Calculated properties

DFT (r2SCAN) run on Ge3Si3N8 (space group Imm2), +2.25% biaxial strain in the (100) plane finished: average electron effective mass = 0.38 m_e
vdW-DF-cx run on titanium orthosilicate (space group C2, monoclinic), at a pressure of 4 GPa finished: average electron effective mass = 4.00 m_e
PBE+D3(BJ) run on Ga4Te3Se (space group P3m1, trigonal), [0001] axis strained uniaxially by +1% (remark: doubtful) finished: average electron effective mass = 0.27 m_e
WC run on Y2InGaO6 (space group P-6m2, hexagonal), [1-100] axis strained uniaxially by +2% finished: average electron effective mass = 0.37 m_e
GLLB-SC run on Cu3NbSe2S2 (space group Cmm2, orthorhombic), under biaxial strain of +1% in the (001) plane finished: average electron effective mass = 1.08 m_e
DFT (PBEsol) run on calcite-type zinc carbonate finished: average electron effective mass = 0.67 m_e
DFT (PBEsol) run on cubic lithium iodide finished: average electron effective mass = 0.55 m_e
r2SCAN+D3(BJ) run on Mo4SSe7 (space group Pm), +2% uniaxial strain along [100], other dimensions held finished: average electron effective mass = 0.72 m_e
DFT-LDA run on BaTiO2S (space group Pm, monoclinic), [010] axis strained uniaxially by -1.6% (remark: doubtful) finished: average electron effective mass = 0.68 m_e
rev-vdW-DF2 run on Cd2Pb2S3Se (space group P3m1, trigonal) finished: average electron effective mass = 0.28 m_e
LAK run on K2SnGeCl6 (space group Pm, monoclinic), under biaxial strain of -0.75% in the (100) plane finished: average electron effective mass = 1.96 m_e
DFT (r2SCAN) run on HfSnS4 (space group P-3m1, trigonal), [11-20] axis strained uniaxially by -0.8% (remark: doubtful) finished: average electron effective mass = 0.47 m_e
rev-vdW-DF2 run on PtZnO2 (space group P4/nmm, tetragonal) (remark: doubtful) finished: average electron effective mass = 0.20 m_e
LAK run on SnSi2Ge3 (space group Cc) (remark: doubtful) finished: average electron effective mass = 0.15 m_e
DFT (PBEsol) run on low kalsilite (KAlSiO4) finished: average electron effective mass = 0.48 m_e
DFT-LDA run on SnSSe (space group P-3m1, trigonal), under biaxial strain of +1% in the (0001) plane finished: average electron effective mass = 0.30 m_e
DFT (r2SCAN) run on SiGeP2O (space group P21, monoclinic), under biaxial strain of +0.5% in the (010) plane finished: average electron effective mass = 0.44 m_e
DFT (PBE) run on MgZnO2 (space group Pmmn), +2.4% uniaxial strain along [001] finished: average electron effective mass = 0.25 m_e
DFT (PBE) run on BaCaTi2O6 (space group P4/mmm, tetragonal), +2% uniaxial deformation along [001], cell otherwise fixed finished: average electron effective mass = 0.60 m_e
PBE+D3(BJ) run on MgCd2SnO4 (space group Amm2, orthorhombic), [010] axis strained uniaxially by +1% finished: average electron effective mass = 0.36 m_e
DFT (PBEsol) run on In2Ga3N5 (space group C2, monoclinic) finished: average electron effective mass = 0.06 m_e
optB88-vdW run on GaAl7P8 (space group Pm, monoclinic), [010] axis strained uniaxially by +2% finished: average electron effective mass = 0.33 m_e
DFT (PBE) run on SrPbTi2O6 (space group I4mm) (remark: doubtful) finished: average electron effective mass = 0.73 m_e
mBJ run on GaIn3O6 (space group Pm, monoclinic), [100] axis strained uniaxially by +3% finished: average electron effective mass = 0.30 m_e